compound	space group	functional	GH [GPa]	Young's modulus (Voigt–Reuss–Hill average) [GPa]	Γ-point frequency of the computational cell's topmost phonon branch [cm⁻¹]	ΔH_mix relative to Al4AsSb3 (P-43m) and In4AsSb3 (P-43m) [meV/atom]
rhombohedral AlIn3AsSb3	R3m, #160	PET-OMAD-S+D3(BJ) (machine-learned potential)	21.77	57.29	319.0	4.283